{"formula": "hcp Al", "sg": "P63/mmc", "case": "+1.6% uniaxial strain along [0001]", "xc": "PBEsol", "N(E) within ~0.2 eV of EF [states/eV per atom]": 0.427, "mean Fermi speed [10⁵ m/s]": 14.68}
{"formula": "GaAg₅Mn₂", "sg": "Pbam, #55", "xc": "r2SCAN", "remark": "not the ground state", "theoretical E_gap [eV]": 0.00}
{"formula": "Cd₃Mg₂S₃Se₂", "sg": "Imm2, #44", "case": "-1% uniaxial strain parallel to [001]", "xc": "PBEsol0", "theoretical E_gap [eV]": 2.92}
{"formula": "Bi₄As₂Te₃", "sg": "P3̄m1, #164", "xc": "rVV10", "min. optical phonon freq. at Γ (imag. as negative) [cm-1]": -25.86}
{"formula": "Sn₂PdBa", "sg": "Pnma, #62", "xc": "r2SCAN", "E_form [eV atom⁻¹]": -0.63}
{"formula": "Bi₂SbTe₃", "sg": "P3̄m1, #164", "xc": "PET-OMat-S+D3(BJ) (machine-learned potential)", "incompressibility [GPa]": 36}
{"formula": "Ca2Pd2Ag", "sg": "C2/c", "xc": "MACE-MPA-0 (machine-learned potential)", "remark": "without LO-TO splitting", "highest optical phonon frequency at Γ [cm-1]": 183}
{"formula": "TcF6", "sg": "R-3", "case": "at 2 GPa", "xc": "r2SCAN+D3(BJ)", "N(E) within ~0.2 eV of EF [states/eV per atom]": 1.625}
{"formula": "In₂Bi₂Te₃S₃", "sg": "Pm, #6", "xc": "r2SCAN+rVV10", "volume [Å³ per atom]": 28.9}
{"formula": "C₂H₈MnN₂O₄Te₂", "sg": "P2₁/c, #14", "case": "pressurized to 8 GPa", "xc": "PBEsol+DMFT", "largest paramagnetic-state d-shell local moment at long times [Bohr magnetons]": 4.784, "max. instantaneous d moment [Bohr magnetons]": 4.807}
{"formula": "SrZrTi2O7", "sg": "C2", "xc": "MACE-MPA-0+D3(BJ) (machine-learned potential)", "min. optical phonon freq. at Γ (imag. as negative) [cm-1]": 68.01}
{"formula": "Pd₈Mo", "sg": "I4/mmm, #139", "case": "under biaxial strain of -0.75% in the (001) plane", "xc": "HSE06", "elastic strain energy [meV per atom]": 1.129, "average of the two in-plane principal stresses (tension taken as positive) [GPa]": -1.717}
{"formula": "TlUF6", "sg": "R-3", "xc": "LDA+U", "remark": "doubtful", "elastic modulus C44 [GPa]": 4.78, "Poisson's ratio (Voigt–Reuss–Hill average)": 0.326, "longitudinal sound speed in the polycrystalline material [km/s]": 2.380, "vt (polycrystal) [km/s]": 1.208, "Debye temperature from elastic constants [K]": 161.8}
{"formula": "Ni7Pd2", "sg": "P-31m", "xc": "r2SCAN", "N(E) within ~0.2 eV of EF [states/eV per atom]": 1.381, "spin polarization ratio near the Fermi energy [%]": -81.34, "largest atomic spin magnetic moment [Bohr magnetons]": 0.827}
{"formula": "Hf2FeNi9", "sg": "P4/mmm", "xc": "HSE06", "volume [Å³ per atom]": 12.2}
{"formula": "CuMg₂", "sg": "Fm3̄m, #225", "case": "in the Mg₂Ni lattice", "xc": "EAM (force field)", "min. optical phonon freq. at Γ (imag. as negative) [cm-1]": 217.4}
{"formula": "Mg2Cd3SeSTe3", "sg": "C2221", "xc": "GW (G0W0@r2SCAN)", "theoretical E_gap [eV]": 2.31}
{"formula": "ReNi₄", "sg": "I4/m, #87", "xc": "PET-OMat-S (machine-learned potential)", "min. optical phonon freq. at Γ (imag. as negative) [cm-1]": 173.0}
{"formula": "TaMnGaC", "sg": "P-6m2", "xc": "r2SCAN", "N(E) within ~0.2 eV of EF [states/eV per atom]": 0.233, "spin polarization ratio near the Fermi energy [%]": -25.38, "largest atomic spin magnetic moment [Bohr magnetons]": 3.206}
{"formula": "Hf2Ni2GaBi", "sg": "P-4m2", "xc": "r2SCAN", "directional harmonic mean hole mass ⟨1/mh*⟩⁻¹ [m_e]": 0.746, "Hill-averaged shear modulus GH [GPa]": 78.80, "VRH-averaged elastic modulus E [GPa]": 198.0, "elastic modulus C11 [GPa]": 241.6, "elastic modulus C12 [GPa]": 85.83}
{"formula": "Al₄BaO₇", "sg": "C2/c, #15", "case": "+2.4% uniaxial strain parallel to [001]", "xc": "r2SCAN", "theoretical E_gap [eV]": 4.45}
{"formula": "ordered Pd₄Te₀.₅S₀.₅", "sg": "P4̄, #81", "xc": "HSE06", "theoretical E_gap [eV]": 0.00}
{"formula": "FeMn₂F₉", "sg": "C2/c, #15", "xc": "PBE+U", "unit-cell parameter a [Å]": 7.622, "b [Å]": 12.85, "c [Å]": 7.758, "conventional unit cell angle β [deg]": 90.60}
{"formula": "Pb₂BaP₂O₈", "sg": "R3m, #160", "xc": "PBEsol", "remark": "without LO-TO splitting", "highest optical phonon frequency at Γ [cm-1]": 1033}
{"formula": "SrO₂", "sg": "Pnma, #62", "xc": "PBEsol", "directional harmonic mean hole mass ⟨1/mh*⟩⁻¹ [m_e]": 1.528}
{"formula": "CuPdV₂", "sg": "P4/mmm, #123", "case": "shear strain of +1.5% between the [001] and [110] directions", "xc": "r2SCAN", "mean nearest-neighbor separation [Å]": 2.568, "d_min(V–first shell) [Å]": 2.568, "maximum first-shell V–neighbour separation r_max [Å]": 2.705}
{"formula": "Au₅Nb", "sg": "Cmmm, #65", "case": "under biaxial strain of -1% in the (001) plane", "xc": "PBEsol", "theoretical E_gap [eV]": 0.00}
{"formula": "Cd₂NaCsP₂", "sg": "P4mm, #99", "xc": "HSE06", "volume [Å³ per atom]": 28.2}
{"formula": "PdTeBr", "sg": "C2/m", "xc": "TASK", "remark": "doubtful", "directional harmonic mean hole mass ⟨1/mh*⟩⁻¹ [m_e]": 1.156}
{"formula": "AlNi₁₂As₃", "sg": "P4/mmm, #123", "xc": "HSEsol", "volume [Å³ per atom]": 10.7}
{"formula": "PtNiK₄Se₄", "sg": "Cm, #8", "xc": "GW (G0W0@r2SCAN)", "theoretical E_gap [eV]": 1.74}
{"formula": "Ni₅Mn", "sg": "Cmmm, #65", "xc": "PBEsol", "N(E) within ~0.2 eV of EF [states/eV per atom]": 1.177, "spin polarization ratio near the Fermi energy [%]": -20.23, "largest atomic spin magnetic moment [Bohr magnetons]": 3.064}